First-principles data

formula  system  functional  remark  result
gas-phase reaction InCp + HF → InF + CpH  -  ωB97M-V//PBE0-D3(BJ)  not checked against measurements  reaction enthalpy at 298 K 8.8 kJ/mol; Gibbs energy of reaction at 298 K and 1 bar 2 kJ/mol; Gibbs energy of reaction at 500 K and 1 bar -3 kJ/mol; Gibbs energy of reaction at 700 K and 1 bar -6 kJ/mol
free-standing θ-Al2O3(100) slab (C2/m) with 6 cation layers  Miller indices referred to a 11.8 × 2.9 × 5.6 Å cell, 2×1 surface cell, 2 HF adsorbed per 33 Å² cell on each surface  one-shot HSE06 on r2SCAN+rVV10 orbitals and geometries  not checked against measurements; sensitive to the arrangement of H  change in ionisation energy from the bare film (from the bulk band edge, mean of both faces) 0.06 eV